| formula | symmetry | case | theory | remark | result |
|---|---|---|---|---|---|
| 4H-SiC | - | point defect Cd_Si, 4H polytype, charge 0, spin 1, on the hexagonal site of Si, about Cs symmetry, nucleus: C with 3 Si at 1.84 to 1.86 Å and 1 Cd at 2.20 Å, with the most spin, mean of 3 alike | r²SCAN on HSE06 geometries | in a test radical the isotropic part was over 25% off the all-electron value | isotropic ¹³C hyperfine coupling a 29.1 MHz; axial ¹³C hyperfine coupling b (A∥ = a + 2b) 18.6 MHz |
| amorphous multicomponent oxide with In, Ga and Zn cations in a mole ratio of 2:1:3 | - | H atom (neighbours In at 1.92 Å (which has 5 O), In at 2.03 Å (5 O); nearest O at 2.63 and 2.64 Å) at an O vacancy holding two H (charge +2; as one H on metal and a hydroxyl; the missing O was bonded to 3 In and 1 Zn; nearest metals In at 2.1 Å, In at 2.1 Å, Zn at 2.5 Å, In at 2.6 Å and Zn at 3.2 Å) | LAK on r²SCAN geometries | such values missed their lab check, which had only other elements; a learned potential made the glass | quadrupole coupling C_Q of ²H 0.058 MHz; field-gradient asymmetry η 0.01 |
| amorphous In-Ga-Zn oxide (In:Ga:Zn = 2:1:1) | - | O atom (neighbours In at 2.05 Å (which has 5 O), In at 2.12 Å (5 O), In at 2.13 Å (6 O)), defect-free, quenched sample 6, 1 eV broadening, energy scale calibrated to ZnO's measured peak | r²SCAN with half a core hole | not checked against measurements; a learned potential made the glass | peak cross-section of the O K-edge absorption (1st of 3 peaks) 1.09 Mb; peak cross-section of the O K-edge absorption (2nd of 3 peaks) 0.98 Mb; peak cross-section of the O K-edge absorption (3rd of 3 peaks) 0.85 Mb |
| reaction HCOOH* → HCO* + OH* on Mo(110) precovered with 1.1 PhMe per nm² | - | 1.75 nm² surface supercell | RPBE//rev-vdW-DF2 | the clean surface's cell may differ in width | energy of the transition state less that on the clean surface, both relative to the gas 0.19 eV |
| IrSi | #62 | one Cl atom captured by the Ir monovacancy, chlorine with 4 Si and 1 Ir in its coordination shell | DFT (r2SCAN) | - | vibrational energy ħω of Cl in the fixed host (lowest of three modes) 32 meV; vibrational energy ħω of Cl in the fixed host (middle of three modes) 33 meV; vibrational energy ħω of Cl in the fixed host (highest of three modes) 40 meV |
| gas-phase oxidative-addition pathway from Mo(CH2CHCHCH2)2 + SiH2Cl2 to Mo(CH2CHCHCH2)2(SiH2Cl)Cl | - | - | PW6B95-D3(BJ)//ωB97X-D3(BJ) | the same calculation in ωB97M-V missed its lab check on activation energies | transition-state enthalpy at 298 K (relative to the separated reactants, singlet path, step 2 of 2) -121.8 kJ/mol |
| electron-impact ion-pair formation from the gas-phase NbCl5–pyridine adduct, giving NbCl4(py)⁺ and the Cl⁻ anion with the electron scattered | - | py: pyridine | r²SCAN-D4//ωB97X-D3(BJ) | not checked against measurements | thermochemical threshold energy at 0 K 6.47 eV |
| H interstitial near the HfO2–Ge(001) interface | - | 0.2 Å into the amorphous HfO2 from interface 1, the upper (001) face of Ge against HfO2, bonded to 1 O at charge +1, bonded to 1 O at charge -1, Fermi level at the VBM of Ge, against H2 molecules | HISS | one site in one model; includes a wider rearrangement of the stack; the H stays a proton, with its electrons on the stack's own atoms; not checked against measurements | formation energy (charge 0) -0.23 eV; formation energy (charge -1) 0.38 eV |
| wurtzite AlN | - | nearest-neighbor V_N–Be_Al pair, charge -1, spin 1/2, about Cs symmetry, nucleus: N with 4 Al at 1.87 to 1.92 Å, 3.66 Å from the atom with the most spin, mean of 2 alike | DD-PBE0 on HSE06 geometries | the sign means little, as η is near 1 | quadrupole coupling eQVzz/h of ¹⁴N -0.24 MHz |
| Pt | Fm-3m | cleavage on the (311) plane, cut between atomic planes 1.19 Å apart | DFT (r2SCAN) | a lower, probably false magnetic state was set aside | traction (at a rigid opening of 0.15 Å) 15.6 GPa; traction (at a rigid opening of 0.3 Å) 23.7 GPa; traction (at a rigid opening of 0.45 Å) 26.8 GPa; traction (at a rigid opening of 0.55 Å) 27.3 GPa; traction (at a rigid opening of 0.6 Å) 27.2 GPa; traction (at a rigid opening of 0.8 Å) 25.4 GPa |
| bare θ-TaN(0001), ending in Ta | - | ordered monolayer of the amine C4H11N (R-NH2 → RNH2*, R = butyl), 5.38 molecules per nm², 2 per cell | rev-vdW-DF2 | this kind of calculation missed its lab check; such changes were mostly too negative | change in work function on coating -3.14 eV |
| single Rh impurity atom in H-free SiOC glass with 9% C | - | in charge state 0, mean value across supercells | PBEsol on r²SCAN geometries | not checked against measurements; the glass is a bond-switching model | barrier to migrate 10 Å from its lowest site 2.60 eV |